DFT results

r²SCAN+U run on (10-14) calcite-type FeBO3 surface, outermost layer O, subsurface FeBO finished: local magnetic moment of the topmost Fe atoms = 3.88 μB
r2SCAN run on (101) tetragonal SrCu2(BO3)2 surface [I4/mcm], outermost layer O, subsurface Cu finished: local magnetic moment of the topmost Cu atoms = 0.56 μB
r²SCAN+U run on (011) beta-NiC2O4 surface, outermost layer O, subsurface O and C finished: local magnetic moment of the topmost Ni atoms = 1.69 μB
r2SCAN run on Fe2CoGa [F-43m], (100) surface, ending in half a plane of FeGa over FeCo finished: local magnetic moment of the topmost Fe atoms = 3.04 μB, local magnetic moment of the topmost Co atoms = 1.69 μB
r2SCAN run on (110) orthorhombic FeCo2B surface [Pnma], outermost layer CoB, subsurface FeCo finished: local magnetic moment of the topmost Co atoms = 1.77 μB, local magnetic moment of the topmost Fe atoms = 3.07 μB
r2SCAN run on (010) triclinic KNaCuSi4O10 surface [P-1], outermost layer O, subsurface O finished: local magnetic moment of the topmost Cu atoms = 0.62 μB
r2SCAN run on (110) cubic ZrMn4Al surface [F-43m], outermost layer half a layer of Mn, subsurface ZrMn2Al finished: local magnetic moment of the topmost Mn atoms = 3.99 μB
r2SCAN run on (0001) MoFe2 Laves phase surface, outermost layer half a layer of Fe, subsurface Mo finished: local magnetic moment of the topmost Fe atoms = 2.96 μB
r²SCAN+U run on (10-1) monoclinic CoB2S4O16 surface [P2_1/c], outermost layer O (out of 3 O), subsurface O, S, half a layer of O, O, S, BO, 2 O (out of 3 O) and Co finished: local magnetic moment of the topmost Co atoms = 2.56 μB
r2SCAN run on SrY2RhO6 [P21/c], (11-1) surface, ending in O over Y2O and O finished: local magnetic moment of the topmost Rh atoms = 0.48 μB
r2SCAN run on Cs3PuO4(OH)2·3H2O [C2/c], (111) surface, ending in H (out of OH) over O (out of OH), H (out of OH), CsH, H, O (out of OH) and H finished: local magnetic moment of the topmost Pu atoms = 0.95 μB
r2SCAN run on CuHPO4 [R-3], (10-11) surface, ending in CuHO2 over O and O finished: local magnetic moment of the topmost Cu atoms = 0.58 μB
r²SCAN+U run on (001) monoclinic CrSb(PO4)2 surface [P2_1/m], outermost layer O, subsurface P finished: local magnetic moment of the topmost Cr atoms = 2.41 μB
r2SCAN run on (001) orthorhombic EuSn surface [Cmcm], outermost layer EuSn, subsurface EuSn finished: local magnetic moment of the topmost Eu atoms = 6.92 μB
r2SCAN run on NiPt4 [I4/m], (101) surface, ending in half a plane of Ni over Pt finished: local magnetic moment of the topmost Ni atoms = 1.15 μB, local magnetic moment of the topmost Pt atoms = 0.27 μB
r2SCAN run on (001) tetragonal CmSi2 surface [I4_1/amd], outermost layer Si, subsurface Cm finished: atomic-sphere moment μCm per atom in the outermost Cm layer = 6.83 μB
r²SCAN+rVV10 run on (110) triclinic FeC6H2O4N2·2H2O surface [P-1], outermost layer O, subsurface 2 H finished: local magnetic moment of the topmost Fe atoms = 3.46 μB
r²SCAN+rVV10 run on C10H12FeN6O2PdS4 [P-1], (011) surface, ending in C over H finished: local magnetic moment of the topmost Fe atoms = 3.54 μB
r2SCAN run on (40-1) monoclinic Cu2WO5 surface [C2/m], outermost layer O (out of 5 O), subsurface CuW0.5 (out of Cu4W2), 1.5 O (out of 5 O), 3.5 O (out of 5 O), Cu3W1.5 (out of Cu4W2), 4 O (out of 5 O) and 5 O finished: local magnetic moment of the topmost Cu atoms = 0.56 μB
r²SCAN+U run on (101) monoclinic Mn2CrSbO6 surface [P2_1/c], outermost layer O, subsurface O, O and Mn2CrSb finished: local magnetic moment of the topmost Mn atoms = 3.19 μB, local magnetic moment of the topmost Cr atoms = 2.28 μB
r²SCAN+U run on Co3Cr4(PO4)6 [P-1], (001) surface, ending in O over Cr, O and P finished: local magnetic moment of the topmost Cr atoms = 2.30 μB, local magnetic moment of the topmost Co atoms = 2.54 μB
r²SCAN+rVV10 run on (001) tetragonal RbGdTe4 surface [P4/nbm], outermost layer half a layer of Rb, subsurface 2 Te (remark: The ionisation energy lies outside the usual range, so it may be wrong) finished: local magnetic moment of the topmost Gd atoms = 7.06 μB
r²SCAN+U run on (010) monoclinic Ca2CrVO7 surface [Cm], outermost layer Ca, subsurface 2 O finished: local magnetic moment of the topmost Cr atoms = 0.74 μB
r2SCAN run on FeB [I41/amd], (001) surface, ending in Fe over B finished: local magnetic moment of the topmost Fe atoms = 1.79 μB